Calculations on a neutral Al-site vacancy (V_{Al}) (next to 8 Al and 6 Cr) in Al₄Cr₃ (space group I4/mmm, tetragonal) (35-atom cell) with r2SCAN (remark: doubtful: the cells may be in different spin or electronic states, so their differences needn't come from the stated change) yield a DOS near EF (about ±0.4 eV) of 0.356 states/eV per atom, a spin polarization near the Fermi level of -24.77 %, a total spin moment per cell of 13.49 μB and a largest on-site spin moment of 2.438 μB. Calculations on neutral antisite Se on the Te sublattice (Se_{Te}) (site 1 of 3) in Cd₃SeTe₂ (space group P2, monoclinic) (24-atom cell, from the pure elements) with r²SCAN-L (remark: doubtful: it includes the strain energy of another functional's geometry) yield an E_f of -0.33 eV. Calculations on Ga₂Au₃Y (space group C2/m, monoclinic) with r2SCAN yield a DOS near EF (about ±0.4 eV) of 0.326 states/eV per atom. Calculations on a neutral Se-site vacancy (V_{Se}) (6-fold site) in ScLa₃Sr₃Se₈ (space group R3̄m, rhombohedral) (30-atom cell) with r2SCAN yield a DOS near EF (about ±0.4 eV) of 0.422 states/eV per atom. Calculations on a (1 0 0) slab of MnTl₂SiSe₄ (space group I4̄2m, tetragonal) (4.0 Å film) with HSE06 (remark: not the ground state) yield a calculated E_gap of 1.04 eV. Calculations on a (1 0 0) slab of ZnFe₈ (space group I4/mmm, tetragonal) (8.4 Å film) with r²SCAN+rVV10 yield a DOS near EF (about ±0.2 eV) of 0.651 states/eV per atom, a spin polarization near the Fermi level of -58.29 % and a largest on-site spin moment of 3.189 μB. Calculations on Hf4TiSe10 (space group P-3m1) with rVV10 (remark: doubtful: the average over energy may be far from the value at the Fermi level itself, and can even change the other way) yield a DOS near EF (about ±0.4 eV) of 0.181 states/eV per atom. With HSE06, we obtain for Pt incorporated on the Rh sublattice (Pt_{Rh}) in ZnRh₂Ta (space group I4/mmm, tetragonal) (1 in 16) an energy of substitution of 0.04 eV.